First-principles data

PBEsol gives TiVB$_4$ (space group P6/mmm) (periodic 2/2 multilayer) a volume per atom of 8.0 Å3/atom.
AM05 predicts that MnPd$_2$Pb (space group Fm$\bar{3}$m) ((001) in-plane biaxial strain of +2.4%) has a volume per atom of 16.6 Å3/atom.